Computed values

We ran PET-OMAD-S (machine-learned potential) on tetragonal AlIn₂Y [P4/mmm] and found that its lowest optical phonon frequency at Γ (imaginary shown as negative) is 98.77 1/cm.
When Na2CuAsS4 [I-42m] is calculated with DFT-PBEsol (remark: doubtful), the electron band mass is 0.49 mₑ.
We ran r2SCAN+rVV10 on TiRh2Al3 [P4/mmm] (+1.5% biaxial strain in the (001) plane) and found that its density of states N(E) averaged over approximately E_F ± 0.2 eV is 0.367 states/eV per atom, its strain energy per atom is 4.722 meV per atom and its mean in-plane stress (negative in compression) is 3.656 GPa.
When trigonal SnGeTiO₆ [P312] (cell parameters taken from SnGeSiO₆) is calculated with SOGGA11, the lowest optical phonon frequency at Γ (imaginary shown as negative) is 111.5 1/cm.
When monoclinic Zn₂Si₂PAs₃ [C2] (+3% (001) biaxial strain) is calculated with r2SCAN+D4, the volume is 21.4 Å3/atom.
We ran DFT (LDA) on rutile VO₂ and found that its density of states N(E) averaged over approximately E_F ± 0.4 eV is 0.604 states/eV per atom, its DOS spin polarization near E_F is 61.44 % and its largest local spin magnetic moment μ_spin is 0.961 μB.
When rhombohedral PtTi₃Hf₂ [R3̄m] is calculated with PET-OMAD-S (machine-learned potential), the bulk modulus K is 116 GPa.
We ran MACE-MPA-0 (machine-learned potential) on trigonal ZrSc₂Ba₃O₉ [P3̄m1] (+4.5% (112̄0) biaxial strain) and found that its strain energy per atom is 32.60 meV per atom and its mean in-plane stress (negative in compression) is 7.174 GPa.